We ran LDA on a neutral Nb interstitial in KBa3Nb4O12 (P4/mmm) (40-atom cell) and found that its electronic DOS in a window of about ±0.4 eV centered on the Fermi energy is 0.302 states/eV per atom.

When Ag-site Ni in alpha′-Ag₃In (Pm3̄m) (dopant: Ni, 8.33%) is calculated with PBEsol, the electronic DOS in a window of about ±0.4 eV centered on the Fermi energy is 0.345 states/eV per atom.

When Zr₅CoPb₃ (P6₃/mcm) is calculated with OFR2, the electronic DOS in a window of about ±0.4 eV centered on the Fermi energy is 0.885 states/eV per atom.

We ran optPBE-vdW on Zr₆NbMoC₈ (C2/m) and found that its electronic DOS in a window of about ±0.4 eV centered on the Fermi energy is 0.263 states/eV per atom.

We ran HSE06 on Nb₆WZn (I4/mmm) and found that its electronic DOS in a window of about ±0.4 eV centered on the Fermi energy is 0.838 states/eV per atom.

We ran v2-sregTM on a neutral Se interstitial in YZrPSe (R3m) (28-atom cell) and found that its electronic DOS in a window of about ±0.4 eV centered on the Fermi energy is 0.355 states/eV per atom.

We ran PBEsol on Cs₂NaWF₆ (Fm3̄m) (remark: doubtful: the average over energy may be far from the value at the Fermi level itself, and can even change the other way) and found that its electronic DOS in a window of about ±0.4 eV centered on the Fermi energy is 0.835 states/eV per atom.

When Sc-site Lu (site 1 of 3) in Sc₅RuAu₄ (P4/mmm) (dopant: Lu, 20%) is calculated with PBEsol+SOC, the electronic DOS in a window of about ±0.4 eV centered on the Fermi energy is 0.649 states/eV per atom.

When vanadium-site Ag (12-fold site) in V₅Se₄ (I4/m) (site fraction 1/15) is calculated with PBEsol, the electronic DOS in a window of about ±0.4 eV centered on the Fermi energy is 0.773 states/eV per atom.

When the neutral Ni vacancy (site 4 of 4) in Sc₃Ni₇P₄ (C2/m) (periodic cell with 28 atoms) is calculated with rMS-RPBEl, the electronic DOS in a window of about ±0.4 eV centered on the Fermi energy is 0.586 states/eV per atom.

When a neutral P-on-Cu antisite in ScCu₄P₂ (P4₂/mnm) (periodic cell with 28 atoms) is calculated with optPBE-vdW, the electronic DOS in a window of about ±0.4 eV centered on the Fermi energy is 0.260 states/eV per atom.

We ran TM on a neutral Hf vacancy in ScHf2Fe9 (R-3m) (36-atom cell) and found that its electronic DOS in a window of about ±0.4 eV centered on the Fermi energy is 0.914 states/eV per atom, its spin polarization near the Fermi level is -7.18 %, its total spin magnetic moment of the cell is 51.27 Bohr magnetons and its maximum atom-resolved spin moment is 2.337 Bohr magnetons.